First-principles data

BiInAu [P3m1] by GGA-PBEsol -> single-crystal elastic constant C44 16.40 GPa, Poisson's ratio (Hill) 0.412, longitudinal sound velocity v<sub>l</sub> (polycrystalline) 2.849 km/s, polycrystalline shear wave velocity 1.101 km/s, θ<sub>D</sub>^el 125.9 K
Al<sub>2</sub>S<sub>3</sub> [R-3], neutral V<sub>Al</sub> defect (site 2 of 3), supercell of 70 atoms by r²SCAN -> average outward displacement of the defect's nearest neighbors 0.039 angstrom, largest host-atom relaxation distance 0.108 angstrom